Q: What does PBEsol give for H(O) in anti-CdI2-type dititanium oxide (1 in every 9 substituted)?
A: The substitution energy E_sub is 4.70 eV.

Q: What does r2SCAN give for P(Si) (site 4 of 8) in SnGeSi4 (Pm) (1 in every 16 substituted)?
A: The substitution energy E_sub is 0.45 eV.